Calculated properties

| Compound | Space group | Functional | ε1 at 633 nm | Optical dielectric constant (imaginary part, 633 nm) |
|---|---|---|---|---|
| ordered Zr₀.₅Ti₀.₅As | P-6m2, No. 187 | r2SCAN | -0.25 | 15 |
| Y4N3 | I4/mmm | r2SCAN | 2.9 | 4.8 |
| ordered Zr₀.₈Ti₀.₂Ru | P4/mmm, No. 123 | r2SCAN | 8.5 | 26 |
| Zr₂CoPTe | P6₃/mmc, No. 194 | r2SCAN | 11 | 14 |
| Ti₅TaRu₄ | P4/mmm, No. 123 | r2SCAN | 17 | 33 |
| ordered Ba₀.₅Sr₀.₂₅Ca₀.₂₅ | Pmmm, No. 47 | r2SCAN | -5.5 | 7.0 |
| AgZn₂ | Cmcm, No. 63 | r2SCAN | -7.9 | 12 |
| CaNiRh₂Ga₄ | R-3m, No. 166 | r2SCAN | -7.7 | 15 |